Calculated properties

pristine Ru(0001), reaction [C4H10O3P]H* + Hf(NMe2)4 → [C4H10O3P]Hf(NMe2)3* + HNMe2 (Hf(NMe2)4 = tetrakis(dimethylamido)hafnium) at a full inhibitor layer of butylphosphonic acid (bound by BuPO3H2 → PC4H10O3* + ½ H2; 5.7 per nm²), less one molecule per cell,, 1.57 nm² cell, gas at 10 Pa; transition-state theory on r²SCAN+rVV10 (remark: not checked against measurements; a lower path may exist; an inhibitor lifts off the surface, over an unknown barrier; from a constrained structure, not a true saddle; the reference layer relaxed to a lower form; with estimated vibrations); Arrhenius activation energy of the reaction from the adsorbed state (250 °C): 1.07 eV; log10 of the prefactor of the reaction from the adsorbed state in s⁻¹ (250 °C): 8.6; log10 of the rate constant of the reaction from the adsorbed state in s⁻¹ (250 °C): -1.7; log10 of the reaction probability per collision (250 °C): -15.7
amorphous In-Ga-O with In:Ga = 1:1, O atom (of a hydroxyl; neighbours In at 2.13 Å (which has 5 O), In at 2.26 Å (6 O), In at 2.56 Å (6 O); H at 0.979 Å; 0.98 Å from the defect) at interstitial H (charge -1; as a hydroxyl; nearest metals In at 2.7 Å, In at 2.7 Å, Ga at 2.9 Å, In at 3.0 Å and In at 3.0 Å); LAK on r²SCAN geometries (remark: such values missed their lab check; a learned potential made the glass; metals trap two of the electrons, and in HSE06 such forms are almost never as stable as charge +1); quadrupole coupling C_Q of ¹⁷O: -5.58 MHz; field-gradient asymmetry η: 0.42
rutile TiO2, (110) film at -3% biaxial strain, space group Imma; r²SCAN+rVV10 (remark: not checked against measurements; functionals give different space groups); share of O in the valence band edge: 0.96; share of Ti in the conduction band edge: 0.93; share of O in the conduction band edge: 0.07
amorphous phase of In-Ga-Zn-O with 4:2:3 cation stoichiometry, O atom (neighbours Ga at 1.93 Å (which has 3 O), In at 2.07 Å (4 O), In at 2.09 Å (5 O), Zn at 2.21 Å (5 O); 2.95 Å from the defect) at an O vacancy holding one H (charge +1; as H on metal; the missing O was bonded to 1 In, 1 Ga and 1 Zn; nearest metals Ga at 1.9 Å, Zn at 2.3 Å, In at 2.6 Å, Zn at 3.0 Å and In at 3.5 Å); HSE06 ΔSCF on r²SCAN geometries (remark: not checked against measurements; a learned potential made the glass; without the cell's charged background, about 0.2 eV higher per unit of positive charge); core-level O 1s binding-energy shift (relative to its element's mean in the defect-free film): 0.51 eV
amorphous phase of In-Ga-Zn-O with 10:1:1 cation stoichiometry, In atom (with a share of the trapped electrons; neighbours O at 2.17, 2.19, 2.20 and 2.39 Å; nearest metal In at 2.97 Å; 1.95 Å from the defect) at an O vacancy holding one H (charge -1; as H on metal; the missing O was bonded to 3 In and 1 Zn; nearest metals In at 1.7 Å, In at 2.0 Å, In at 2.3 Å, In at 3.5 Å and In at 3.9 Å); LAK on r²SCAN geometries (remark: such values missed their lab check, which had only other elements; a learned potential made the glass; it may ionize in a larger cell; metals trap two of the electrons, and in HSE06 such forms are almost never as stable as charge +1); quadrupole coupling C_Q of ¹¹⁵In: -245 MHz; field-gradient asymmetry η: 0.69
amorphous Si3N4 with 4.3 NH2 and 4.3 NH per nm², reaction Ru(tmm)(CO)3 → Ru(tmm)(CO)2* + CO (Ru(tmm)(CO)3 = tricarbonyl(trimethylenemethane)ruthenium) at a full inhibitor layer of CF3COOH (bound by CF3COOH + NH2* → C2O2F3* + NH3; 3.4 per nm²), less one molecule per cell,, 1.16 nm² cell; r²SCAN+rVV10 (remark: not checked against measurements; its edge-sharing tetrahedra may be unusually reactive; one patch of a glass that a learned potential made; the slab has a lower form); reaction energy (from the separated reactants to the adsorbed products): 0.63 eV; reaction energy (from the separated reactants to the separated products): 0.78 eV
solid Ga2(C7H13N2)2(Me)4 (C7H13N2 has SMILES CC(C)[N-]C1=NCCC1), molecular crystal, space group P21/c, 2 formula units per primitive cell, hypothetical packing copied from the Al analogue; rev-vdW-DF2; mean Ga-N bond length: 2.007 Å; mean Ga-C bond length: 1.996 Å; shortest intermolecular C-H contact: 2.83 Å; shortest intermolecular H-H contact: 2.34 Å; shortest intermolecular C-C contact: 3.63 Å; shortest intermolecular Ga-C contact: 4.33 Å
gas-phase dissociation Zr(NMe2)2(OH)2 → Zr(NMe2)2(OH) + OH; r²SCAN-D4//ωB97X-D3(BJ) (remark: not checked against measurements); bond dissociation energy at 0 K: 5.24 eV
a-InGaZnO4 (cooling rate 270 K/ps), Ga atom (bonded to 5 O; 3.74 Å from the defect) at an O vacancy holding one H (charge -1; as H on metal; the missing O was bonded to 2 In and 2 Zn; nearest metals Zn at 1.9 Å, In at 2.0 Å, In at 2.5 Å, Zn at 2.8 Å and In at 3.5 Å); HSE06 on r²SCAN geometries (remark: such values missed their lab check; a learned potential made the glass; metals trap two of the electrons, and in HSE06 such forms are almost never as stable as charge +1; includes a lasting rearrangement of the glass); quadrupole coupling C_Q of ⁷¹Ga: -24.9 MHz
interstitial O near the interface of amorphous HfO2 on amorphous In3GaZn2O8, 5.8 Å into the amorphous In3GaZn2O8 from interface 2, bonded to 1 O at charge +2, bonded to 1 Ga + 2 In + 1 Zn at charge -2; r²SCAN (remark: one site in one model; one charge is only metastable; the glass itself may hold the carrier; includes a wider rearrangement of the stack; the defect moves or rebonds away from this site; not converged with the cell's size; the same calculation in HSE06 missed its lab check); transition level above valence band of amorphous In3GaZn2O8 (+2/0): -0.07 eV
Zr [P63/mmc, no. 194], Ag replacing Zr at the I2 fault, (0001) plane,; r²SCAN; distance from Ag to its nearest atom (on the site nearest the fault plane): 3.175 Å; distance from Ag to its nearest atom (far from the fault): 3.144 Å; relaxation volume (far from the fault): -7.7 Å³
rutile-phase TiO2 containing 4 Y in place of Ti and 2 vacant O sites per 8 formula units, lowest arrangement found, stress-free, space group P1, the ideal rutile cell's axes a ≤ b; PBEsol (remark: the same calculation in r2SCAN+rVV10 missed its lab check; the rutile cell is probably only metastable; undoped rutile TiO2 comes out much too soft); soft-mode frequency along a: 215 cm-1; soft-mode frequency along b: 228 cm-1; soft-mode frequency along c: 246 cm-1; soft-mode share of the ionic permittivity along a: 0.09; soft-mode share of the ionic permittivity along b: 0.14; soft-mode share of the ionic permittivity along c: 0.11
formation of adsorbed molybdenum and hydrogen atoms from adsorbed MoH on silicon-terminated hexagonal MoSi2(10-11); rev-vdW-DF2 (remark: this method puts whole depositions too far uphill); reaction energy (each species adsorbed separately): -0.23 eV
wurtzite ZnO with Ca on 41.7% of the cation sites, stress-free, one quasi-random Zn28Ca20O48 cell, single domain; PBEsol (remark: the same calculation in r2SCAN+rVV10 missed its lab check; uncertain, as one strain is very soft); piezoelectric constant d33: 105.6 pm/V; piezoelectric constant d31: -41.3 pm/V; piezoelectric constant d15: -10.5 pm/V
clean Si(001)-2×1, strained by +1.5% in its plane, neutral Sb atom on Si's site, 2.44 nm² cell; r²SCAN+rVV10 (remark: this method missed its lab check); segregation energy from the ninth atomic layer to the top atomic layer (negative if favourable): -1.59 eV; segregation energy from the ninth atomic layer to the second atomic layer (negative if favourable): -0.44 eV; segregation energy from the ninth atomic layer to the third atomic layer (between the dimer rows) (negative if favourable): -0.36 eV; segregation energy from the ninth atomic layer to the third atomic layer (under a dimer row) (negative if favourable): -0.14 eV; segregation energy from the ninth atomic layer to the fourth atomic layer (between the dimer rows) (negative if favourable): -0.32 eV; segregation energy from the ninth atomic layer to the fourth atomic layer (under a dimer row) (negative if favourable): -0.27 eV
amorphous In-Zn-O with In:Zn = 1:1, In atom (bonded to 5 O; 3.13 Å from the defect) at an O vacancy holding two H (charge +2; as one H on metal and a hydroxyl; the missing O was bonded to 3 In and 1 Zn; nearest metals Zn at 1.9 Å, In at 2.2 Å, In at 2.2 Å, In at 2.7 Å and Zn at 3.3 Å); r²SCAN (remark: such values missed their lab check, which had only other elements; a learned potential made the glass; the structure isn't a minimum in HSE06); quadrupole coupling C_Q of ¹¹⁵In: -305 MHz; field-gradient asymmetry η: 0.14
clean tungsten (110) surface, ordered monolayer of the alcohol C4H10O (R-OH → RO* + ½ H2, R = butyl), 4.04 molecules per nm², 2 per cell; r²SCAN+rVV10 on rev-vdW-DF2 geometries (remark: not checked against measurements); reaction energy per molecule (from the uncoated surface and the gas, negative if favourable): -1.94 eV; work function of the uncoated surface: 5.02 eV
fcc-Rh STGB Σ11(113) (tilt axis [1-10]); LAK + Landauer transport (remark: the same calculation in r2SCAN missed its lab check); specific resistance: 0.186 fΩ m²; mean electron reflection probability: 30.7 %; Landauer conductance per area: 1.652 ×10¹⁵ S/m²
gas-phase dissociation SnMe3(OMe) → SnMe2(OMe) + CH3; PBE0-D3(BJ)//ωB97X-D3(BJ) (remark: not checked against measurements); bond dissociation energy at 0 K: 2.83 eV
the gas-phase reaction BCl2(NHiPr) → BHCl2 + HN=CMe2; ωB97M-V//PBE0-D3(BJ) (remark: not checked against measurements); activation enthalpy at 298 K (one step): 218.5 kJ/mol; Gibbs energy of activation at 298 K and 1 bar (one step): 220 kJ/mol; Gibbs energy of activation at 500 K and 1 bar (one step): 220 kJ/mol; Gibbs energy of activation at 700 K and 1 bar (one step): 221 kJ/mol
gaseous BiH2, name: bismuth dihydride; ωB97M-V without VV10//ωB97X-D3(BJ); dipole moment: 0.92 D
free-standing (001) slab of polar orthorhombic (Pca21) Hf0.5Zr0.5O2 with 2 cation layers, polar axis c, Hf and Zr in alternate planes, in-plane lattice relaxed, with areas as cut, bare, faces named by its polarization as cut; r²SCAN+rVV10 (remark: not checked against measurements; the film left that phase as it relaxed, and what it became depends on the search; the k-mesh can miss a band edge); ionisation energy (polarization's positive face): 8.66 eV; ionisation energy (polarization's negative face): 8.66 eV; electron affinity (polarization's positive face): 3.35 eV; electron affinity (polarization's negative face): 3.35 eV; calculated band gap (counting any surface states): 5.31 eV
supported Mo6 cluster on SiO2(101) in the α-cristobalite phase (NH2 density 4.9 nm⁻²), lowest form found, unreacted with the surface; r²SCAN+rVV10 (remark: this method missed its lab check; may include a change of the surface itself; rests on an intact structure that is metastable against reacting with the surface; the surface is metastable, as it has a lower form); binding energy per atom against isolated adatoms (positive if bound): 2.54 eV; energy to detach one atom as an isolated adatom: 3.80 eV; energy per atom relative to the bulk metal: 2.91 eV; binding energy per atom against free atoms (positive if bound): 3.08 eV; energy to split into adsorbed clusters of 4 and 2 atoms: 4.27 eV; energy to split into adsorbed clusters of 3 and 3 atoms: 5.70 eV
clean MgO(100), N atom (bonded to 3 H, and to Mg of the surface) of intact adsorbed NH3, coverage 0.71 per nm²; HSE06 ΔSCF on r²SCAN+rVV10 geometries; core-level N 1s binding energy (from the vacuum level of the adsorbate-free surface, calibrated to one measured line): 405.32 eV
free pair of neutral calcium and nickel atoms, lowest electronic state found, head-on collision, by centre-of-mass energy; scalar-relativistic MP2 (remark: not checked against measurements); distance of closest approach (at 100 eV): 0.901 Å; distance of closest approach (at 300 eV): 0.697 Å; distance of closest approach (at 1000 eV): 0.508 Å; distance of closest approach (at 3000 eV): 0.3396 Å
SiHI2 adsorbed on Ni-terminated δ-Ni2Si(100) (axes b < a < c); rev-vdW-DF2 (remark: this method missed its lab check; some starts fell apart, so it may be short-lived); formation energy (against HI(g), SiH4(g) and H2(g)): -3.98 eV
one tantalum atom on an unsupported, defect-free monolayer of 1T-TiS2; rev-vdW-DF2 on r²SCAN+rVV10 geometries (remark: not checked against measurements; a trap on the path costs more to leave); barrier to pass through the sheet from where it lands: 0.77 eV
HfO2 on Si(001), Si dangling bond (backed by three Si) with P in place of the Si (charge 0; 0.5 Å into the Si from the interface; nearest its centre are P at 0.0 Å, Si at 2.3 Å and Si at 2.3 Å) in a stack; PBEsol on HSE06 geometries (remark: atoms' shifts narrowly missed their lab check; one small model of the interface); initial-state Si 2p binding-energy shift caused by the defect (mean over 2 atoms 2.3 Å from the defect's centre): 0.35 eV; initial-state Si 2p binding-energy shift caused by the defect (one atom 2.4 Å from the defect's centre): 0.30 eV; initial-state O 1s binding-energy shift caused by the defect (one atom 3.3 Å from the defect's centre): 0.04 eV; initial-state O 1s binding-energy shift caused by the defect (one atom 3.4 Å from the defect's centre): -0.02 eV; initial-state Si 2p binding-energy shift caused by the defect (mean over 2 atoms 3.6 Å from the defect's centre): -0.04 eV; initial-state Si 2p binding-energy shift caused by the defect (mean over 2 atoms 3.8 Å from the defect's centre): 0.04 eV
gaseous GeH2Ph, name: dihydrido(phenyl)germanium; binary-encounter-Bethe (BEB) theory on Hartree-Fock orbitals with an ωB97M-V threshold (remark: not checked against measurements); total electron-impact ionization cross section at 50 eV: 15.9 Å²; total electron-impact ionization cross section at 70 eV: 16.6 Å²; total electron-impact ionization cross section at 100 eV: 15.9 Å²; total electron-impact ionization cross section at 200 eV: 12.3 Å²; total electron-impact ionization cross section at 500 eV: 7.09 Å²; total electron-impact ionization cross section at 1000 eV: 4.27 Å²
Si0.5Ge0.5(100)-(2×1), with one F on each dimer atom, etch step F2(g) → F (on a further Si) + F (on the site's own Si and its neighbour Ge), with the surface's Si-Ge parted (the first reaction of F2 near the Si-Si back bond of (*Ge)(*GeF)(*Si)SiF), at a site with one Si that starts bonded to F at 1.59, Si at 2.35, Ge at 2.39 and Ge at 2.47 Å, 1.22 nm² cell; rev-vdW-DF2//r²SCAN+rVV10 (remark: r2SCAN+rVV10 missed its lab check on barriers; another bond may react more easily; one random arrangement of the alloy; the saddle may be that of another motion); activation barrier (from the adsorbed state): 0.06 eV; transition-state energy (relative to the separated reactants): -0.10 eV; reverse barrier: 6.42 eV; overall barrier (largest rise from any state to a later one): 0.06 eV
cleavage of the Ge–O bond by HCl in water for the GeF3-OSiH3 cluster model of oxidized SiGe, 3 further explicit waters, etchant at 1 mol/L, its parts already together, associative path; PBE0-D3(BJ)/SMD//B3LYP-D4 (remark: this method missed its lab check; the change with temperature is unreliable); log10 of the Eyring rate per bond in s⁻¹ (80 °C, 1 mol/L of preassociated etchant): 6.4
Cl on O's site in amorphous In-Ga-Zn oxide (In:Ga:Zn = 5:1:3), mean over sites, Fermi level at the conduction band minimum, against ½Cl2 and ½O2; DD-PBE0 (remark: a learned potential made the glass; not checked against measurements; some sites trap no further electrons); formation energy (charge +1): 1.73 eV